Calculated properties

* zinc silicon nitride (#166): WC reciprocal of the direction-averaged inverse hole effective mass 0.672 m_0
* ordered Cs1.5Rb0.5S (#115): MS2 reciprocal of the direction-averaged inverse hole effective mass 2.310 m_0
* Cs4AuIBrCl (#10): mBEEF (remark: doubtful) reciprocal of the direction-averaged inverse hole effective mass 2.797 m_0
* ordered HfSi0.5Ge1.5N4 (#12): TM (remark: doubtful: the gap is so narrow that the bands may be inverted) reciprocal of the direction-averaged inverse hole effective mass 0.416 m_0
* NaAuF2 (#194): vdW-DF (remark: doubtful) reciprocal of the direction-averaged inverse hole effective mass 2.580 m_0
* Na3F2Cl (P-3m1): DFT (PBEsol) (remark: doubtful) reciprocal of the direction-averaged inverse hole effective mass 1.136 m_0
* ordered Mg0.5Zn0.5S0.625Se0.375 (#160): DFT (PBEsol) reciprocal of the direction-averaged inverse hole effective mass 0.430 m_0, GH 21.69 GPa, Young's modulus (Voigt–Reuss–Hill average) 58.23 GPa, elastic constant C11 94.04 GPa, elastic constant C12 47.48 GPa
* ordered Ga0.6Al0.4P0.6Sb0.4 (#44): DFT (PBEsol) reciprocal of the direction-averaged inverse hole effective mass 0.257 m_0, GH 40.33 GPa, Young's modulus (Voigt–Reuss–Hill average) 101.4 GPa, ν (Hill average) 0.257, Vickers hardness (empirical model) 6.090 GPa
* ordered GaSe0.75S1.25 (#1): DFT-LDA reciprocal of the direction-averaged inverse hole effective mass 1.268 m_0
* Li3AgBr3I (#8): DFT (PBEsol) (remark: doubtful) reciprocal of the direction-averaged inverse hole effective mass 1.739 m_0
* Ba2SrZnS4 (Cmmm): WC reciprocal of the direction-averaged inverse hole effective mass 0.510 m_0
* lutetium niobate (#50): DFT (r2SCAN) (remark: doubtful) reciprocal of the direction-averaged inverse hole effective mass 1.906 m_0
* GaAlBP3 (#156): rSCAN reciprocal of the direction-averaged inverse hole effective mass 0.276 m_0
* magnesium orthogermanate (#74): DFT (PBEsol) (remark: doubtful) reciprocal of the direction-averaged inverse hole effective mass 2.395 m_0
* Ag2GeSiS4 (Fmm2): DFT (r2SCAN) reciprocal of the direction-averaged inverse hole effective mass 0.682 m_0
* MgAsSe2Br (C2/m): DFT (r2SCAN) (remark: doubtful) reciprocal of the direction-averaged inverse hole effective mass 0.851 m_0
* RbCuSe (P63/mmc): DFT (r2SCAN) reciprocal of the direction-averaged inverse hole effective mass 0.211 m_0
* Rb3KBr4F4 (Amm2): DFT (r2SCAN) reciprocal of the direction-averaged inverse hole effective mass 2.055 m_0, maximum phonon frequency at Γ (simulation cell) 291.6 cm-1, ΔH_mix relative to KBrF (I4/mmm) and RbBrF (I4/mmm) 3.637 meV per atom
* ZrTiGeS6 (P3m1): MGGAC reciprocal of the direction-averaged inverse hole effective mass 0.337 m_0
* ordered Mg0.75Zn0.25S0.75Te0.25 (#160): r2SCAN+rVV10 (remark: doubtful) reciprocal of the direction-averaged inverse hole effective mass 0.567 m_0
* Sr2ThS4 (#65): MGGAC (remark: doubtful) reciprocal of the direction-averaged inverse hole effective mass 1.670 m_0
* MgIn2SeSTe2 (P1): DFT (r2SCAN) (remark: doubtful) reciprocal of the direction-averaged inverse hole effective mass 0.343 m_0
* Zn2HfSnO6 (#14): DFT-LDA (remark: doubtful) reciprocal of the direction-averaged inverse hole effective mass 1.414 m_0
* GaVO4 (I41/a): r2SCAN+D3(BJ) (remark: doubtful: it relaxed to a cell whose proportions differ from the given one's by over 8%) reciprocal of the direction-averaged inverse hole effective mass 2.177 m_0